- KInH2F4 [I422]: HSE electron band mass 0.90 m0
- PbIn4P4Se [R3m]: GGA-PBEsol electron band mass 0.73 m0
- Cs4Zn2SnSi [Amm2]: GGA-PBEsol electron band mass 0.39 m0
- Cd2Zn3STe4 [R3m]: r2SCAN+rVV10 electron band mass 0.13 m0
- Sr3As2 [P-3m1]: PBEsol+D3 electron band mass 0.15 m0
- O3-NaScO2 [R-3m]: GGA-PBEsol electron band mass 1.11 m0
- Na3HF2 [P-3m1]: DFT-LDA electron band mass 0.54 m0
- K3SbTe4 [I-43m]: GGA-PBEsol (remark: doubtful: the gap is so narrow that the bands may be inverted) electron band mass 0.37 m0
- SnGe2Si6C [Cm]: HSE electron band mass 0.27 m0
- Fr2Na6Te3Se [Fmm2]: GGA-PBEsol electron band mass 0.21 m0
- InGa2Al3Sb6 [Pmm2]: r²SCAN (remark: doubtful) electron band mass 0.15 m0
- LuCuO2 [R-3m]: GGA-PBEsol electron band mass 0.65 m0
- KLiBe2P2 [P-3m1]: GGA-PBEsol electron band mass 0.48 m0
- Li3InAl2Te6 [I-4]: optB88-vdW (remark: doubtful) electron band mass 0.26 m0
- Pt3HgO6 [Cmmm]: r²SCAN electron band mass 6.47 m0
- MgBe2F6 [P-31m]: GGA-PBEsol electron band mass 0.59 m0